A surface Ga atom (bonded to 3 O, and to N of the adsorbate; 1.0 Å below the adsorbate-free surface's top heavy atom) beside the adsorbed product of the step O-H* + O-Zr(NMe2)3* → (O)2Zr(NMe2)2* + HNMe2 (earlier: Zr(NMe2)4 binds at O-H and loses NMe2 as HNMe2) on amorphous InGaZnO4 with 6.9 OH per nm² (coverage 0.86 per nm²) was studied in r2SCAN+rVV10 (remark: one small patch, and a learned potential made the glass; the surface is metastable, as it has a lower form; the product may have lower forms), where its smallest bond length d(Ga–O) equals 1.85 Å, its d_max(Ga–O) equals 1.91 Å and its interatomic distance of the Ga-N bond (substrate to adsorbate) equals 1.91 Å.